Formula & Functional & E_f [eV/atom] \\
\hline
filled skutterudite Co4SnSb12 & r²SCAN & -0.05 \\